{"formula": "O₆SnSrTi₂", "sg": "R3m", "xc": "DFT-r2SCAN", "density [g/cm^3]": 5.37, "formation energy with respect to competing phases [meV atom⁻¹]": 67, "crystal binding energy relative to isolated atoms [eV per atom]": 6.09}
{"formula": "CsCl-type AuY", "xc": "DFT-PBE", "density [g/cm^3]": 10.13, "formation energy with respect to competing phases [meV atom⁻¹]": 29, "crystal binding energy relative to isolated atoms [eV per atom]": 4.49, "Fermi-level density of states [per eV per atom]": 0.56}
{"formula": "Sr3BiCrTc3O12", "sg": "R3", "xc": "r2SCAN+U", "density [g/cm^3]": 6.83, "formation energy with respect to competing phases [meV atom⁻¹]": 25}
{"formula": "ScV3O6", "sg": "P1", "xc": "r2SCAN+U", "density [g/cm^3]": 4.64}
{"formula": "NbVN", "sg": "P4/nmm", "case": "no spin", "xc": "DFT-r2SCAN", "density [g/cm^3]": 7.51, "crystal binding energy relative to isolated atoms [eV per atom]": 6.30, "Fermi-level density of states [per eV per atom]": 0.443}
{"formula": "MoO₆Sr₃", "sg": "P2₁/c", "xc": "DFT-PBE", "density [g/cm^3]": 5.03, "formation energy with respect to competing phases [meV atom⁻¹]": 9, "crystal binding energy relative to isolated atoms [eV per atom]": 5.61}
{"formula": "MgSn2F6", "sg": "C2/c", "xc": "DFT-PBE", "density [g/cm^3]": 3.22, "crystal binding energy relative to isolated atoms [eV per atom]": 4.31}
{"formula": "Br₂Cl₂Ru", "sg": "Cmmm", "xc": "r2SCAN+rVV10", "density [g/cm^3]": 4.40, "formation energy with respect to competing phases [meV atom⁻¹]": -22, "crystal binding energy relative to isolated atoms [eV per atom]": 3.04}
{"formula": "Ni₄Si₄Sr", "sg": "P4₂/nmc", "xc": "DFT-r2SCAN", "density [g/cm^3]": 5.70, "formation energy with respect to competing phases [meV atom⁻¹]": 60, "crystal binding energy relative to isolated atoms [eV per atom]": 4.82, "Fermi-level density of states [per eV per atom]": 0.36}
{"formula": "Cr₂Li₃O₅", "sg": "P1", "xc": "r2SCAN+U", "density [g/cm^3]": 4.04, "formation energy with respect to competing phases [meV atom⁻¹]": 27}
{"formula": "In₃Lu₃Ni₂Pd", "sg": "P6̄2m", "xc": "DFT-r2SCAN", "density [g/cm^3]": 10.27, "crystal binding energy relative to isolated atoms [eV per atom]": 4.35, "Fermi-level density of states [per eV per atom]": 0.68}
{"formula": "BeCuS₂", "sg": "P3m1", "xc": "r2SCAN+rVV10", "density [g/cm^3]": 3.62, "formation energy with respect to competing phases [meV atom⁻¹]": 33, "crystal binding energy relative to isolated atoms [eV per atom]": 4.27, "Fermi-level density of states [per eV per atom]": 0.38}
{"formula": "Ce2ReIr3", "sg": "P63/mmc", "xc": "DFT-PBE", "density [g/cm^3]": 15.56, "formation energy with respect to competing phases [meV atom⁻¹]": 41, "crystal binding energy relative to isolated atoms [eV per atom]": 7.04, "Fermi-level density of states [per eV per atom]": 1.35}
{"formula": "F₃Mn", "sg": "R3̄c", "xc": "DFT-r2SCAN", "density [g/cm^3]": 3.40, "formation energy with respect to competing phases [meV atom⁻¹]": -83, "crystal binding energy relative to isolated atoms [eV per atom]": 4.31, "Fermi-level density of states [per eV per atom]": 0.14, "measured": "F3Mn (C2/c): cohesive energy = 4.12 eV per atom (heats of formation); F3Mn (triclinic, distorted rhombohedral, P-1): density = 3.66 g/cm³ (powder, X-ray diffraction)"}
{"formula": "KFeCr2Se4", "sg": "R-3m", "xc": "DFT-r2SCAN", "density [g/cm^3]": 5.20, "formation energy with respect to competing phases [meV atom⁻¹]": 110, "crystal binding energy relative to isolated atoms [eV per atom]": 3.62, "Fermi-level density of states [per eV per atom]": 0.27}
{"formula": "CrCuSe₄Sn", "sg": "Imma", "xc": "r2SCAN+rVV10", "density [g/cm^3]": 5.99, "formation energy with respect to competing phases [meV atom⁻¹]": -21, "crystal binding energy relative to isolated atoms [eV per atom]": 3.74, "measured": "CrCuSe4Sn (cubic, Fd-3m): density = 6.01 g/cm³ (X-ray density from lattice parameter)"}
{"formula": "PdSSe", "sg": "P2₁", "xc": "optB86b-vdW", "density [g/cm^3]": 5.86, "formation energy with respect to competing phases [meV atom⁻¹]": 37}
{"formula": "F₂Gd₃O₄Rb", "sg": "P3̄m1", "xc": "r2SCAN+rVV10", "density [g/cm^3]": 7.11, "formation energy with respect to competing phases [meV atom⁻¹]": 141, "crystal binding energy relative to isolated atoms [eV per atom]": 6.26}
{"formula": "Pb3SiO5", "sg": "P1", "xc": "r2SCAN+rVV10", "density [g/cm^3]": 8.44, "formation energy with respect to competing phases [meV atom⁻¹]": 2, "crystal binding energy relative to isolated atoms [eV per atom]": 5.06}
{"formula": "FeH₂In₃O₇", "sg": "R3m", "xc": "r2SCAN+rVV10", "density [g/cm^3]": 5.88, "formation energy with respect to competing phases [meV atom⁻¹]": 42, "crystal binding energy relative to isolated atoms [eV per atom]": 4.54}
{"formula": "BeGeTi", "sg": "P4/nmm", "xc": "DFT-r2SCAN", "density [g/cm^3]": 5.38, "crystal binding energy relative to isolated atoms [eV per atom]": 4.54, "Fermi-level density of states [per eV per atom]": 0.31}
{"formula": "B₂Hg₂O₅", "sg": "P1̄", "xc": "DFT-r2SCAN", "density [g/cm^3]": 6.84, "formation energy with respect to competing phases [meV atom⁻¹]": 34, "crystal binding energy relative to isolated atoms [eV per atom]": 4.65}
{"formula": "Br₉Cs₃Sn₂", "sg": "P3m1", "xc": "r2SCAN+rVV10", "density [g/cm^3]": 4.48, "formation energy with respect to competing phases [meV atom⁻¹]": 6, "crystal binding energy relative to isolated atoms [eV per atom]": 3.03}
{"formula": "Y6Pt7As5", "sg": "P-62m", "xc": "DFT-r2SCAN", "density [g/cm^3]": 10.33, "crystal binding energy relative to isolated atoms [eV per atom]": 5.69, "Fermi-level density of states [per eV per atom]": 0.20}